compound & symmetry & case & method & result \\
\hline
BiGa2AlN4 & C2 & - & r2SCAN-L & theoretical band gap 0.64 eV \\
Zr2MoGe2 & No. 127 & biaxially strained by +2% in the (100) plane & MACE-MPA-0 (machine-learned potential) & energy relative to the unstrained cell -1.347 meV/atom; mean in-plane stress, positive in tension 1.870 GPa \\